DFT results

Formula & Symmetry & System & Method & Remark & Result \\
\hline
tetragonal Zr$_{5}$Ti$_{4}$Ir$_{4}$ intermetallic & I4/m & (101) facet, 4.0 Å slab & PET-OMat-S (machine-learned potential) & - & surface energy γ 1.73 J/m² \\
orthorhombic TaW$_{2}$Mo intermetallic & Immm & (010) facet, 4.5 Å slab & hybrid DFT (HSE06) & doubtful: it includes the strain energy of another functional's geometry & surface energy γ 3.38 J/m² \\
orthorhombic vanadium cobalt nickel silicide VCo$_{2}$NiSi$_{5}$(100) slab & Imm2 & 7.5 Å slab & DFT-PBEsol & - & average DOS within approximately ±0.2 eV of the Fermi level 0.407 states/eV per atom \\
Hf3NiSi3 & C2/m & Ga substituting for Si (next to 7 Hf, 1 Ni and 1 Si), 1 in 18 & DFT-PBEsol & - & average DOS within approximately ±0.4 eV of the Fermi level 0.456 states/eV per atom \\
cubic europium platinum germanide EuPtGe & P2$_{1}$3 & europium-site strontium ($\mathrm{Sr_{Eu}}$), site fraction 1/8 & DFT (r2SCAN) & - & ΔE$_{sub}$ 0.14 eV \\
In2Ga3As4Sb & I-4m2 & neutral Sb-on-Ga antisite (site 2 of 2), 30-atom cell & DFT (LDA) & - & calculated energy separation between the highest filled and lowest empty states 0.000 eV \\
tetragonal ordered Mg$_{0.5}$Hg$_{0.5}$Te(110) slab & I$\bar{4}$2d & 6.8 Å slab & DFT (r2SCAN) & - & surface energy γ 0.28 J/m² \\
orthorhombic Ba$_{2}$SiO$_{4}$ & - & silicon-site iron ($\mathrm{Fe_{Si}}$), site fraction 1/4 & DFT (r2SCAN) & - & ΔE$_{sub}$ 5.88 eV \\
monoclinic Ag4 Al1 Ga2 In1 S8 & C2/m & - & SG4 & doubtful: it includes the strain energy of another functional's geometry & ΔE$_{mix}$ vs. P$\bar{3}$m1 Ag$_{2}$InGaS$_{4}$ and P$\bar{3}$m1 Ag$_{2}$AlGaS$_{4}$ 1.778 meV/atom \\
CaYCu2Ga4 & Amm2 & - & r²SCAN+D3(BJ)-ATM & - & volume 17.5 Å³ per atom \\
monoclinic Hg1 I1 Sb1 Te1(010) slab & Cm & 6.4 Å slab & DFT (r2SCAN) & - & electron affinity 4.16 eV \\
monoclinic S4 Sn1 Te1 & C2/m & atomically thin sheet, 3-layer slab & r²SCAN+D3(BJ)-ATM+SOC & - & electron affinity 5.11 eV \\